r²SCAN+rVV10 predicts that HfSc2CaO6 (space group R-3) has a theoretical minimum direct energy gap of 5.064 eV.
GLLB-SC predicts that Ba2TeCl2 (space group P-3m1) has a theoretical minimum direct energy gap of 5.619 eV.
AM05 predicts that BaAs2B2O7 (space group R32) has a theoretical minimum direct energy gap of 4.058 eV.
HISS predicts that AlGaZnS4 (space group I-4) has a theoretical minimum direct energy gap of 4.655 eV.